DFT results

tetragonal SV<sub>2</sub> in #129, neutral sulfur-on-vanadium antisite defect (S<sub>V</sub>) (14-fold site), cell size N<sub>atoms</sub> = 24
functional: r²SCAN+rVV10
density of electronic states g(E) within roughly 0.4 eV on either side of the Fermi level: 0.687 states/eV per atom

L11 PtCu in R-3m, Ag substituting for Pt, 1 in 16
functional: DFT-HSE06
density of electronic states g(E) within roughly 0.4 eV on either side of the Fermi level: 0.342 states/eV per atom

hexagonal AlNNbTi in #187, neutral nitrogen vacancy (VN), cell size N<sub>atoms</sub> = 32
functional: DFT-r2SCAN
density of electronic states g(E) within roughly 0.4 eV on either side of the Fermi level: 0.456 states/eV per atom

TaSn2 in I4/mcm, Al substituting for Sn, 1 in 16
functional: r²SCAN+SOC
density of electronic states g(E) within roughly 0.4 eV on either side of the Fermi level: 0.452 states/eV per atom